Computed values

## Pt3AuSn8 (space group No. 148)
PET-MAD-S 1.6 (machine-learned potential) results
remark: without LO-TO splitting
highest zone-center phonon: 166 cm⁻¹

## HfGeSe4 (space group No. 88)
vdW-DF-C09 results
density of states within about 0.4 eV of the Fermi level: 0.292 states/eV per atom

## C40 chromium disilicide (space group No. 180), -1% uniaxial strain parallel to [11-20]
HSE06 results
calculated smallest direct gap: 1.663 eV
energy relative to the unstrained cell: 1.673 meV/atom
uniaxial stress, positive in tension: -4.540 GPa
experimental value: unstrained CrSi2 (P6222): smallest direct gap = 0.67 eV (optical absorption)

## C14H4S12 (space group No. 4)
HSE06+D3 results
lattice constant a: 6.487 Å
lattice constant b: 18.22 Å
lattice constant c: 9.024 Å
density: 1.839 g/cm³
mean distance to the nearest neighbour: 1.432 Å
β of the conventional cell: 109.5 °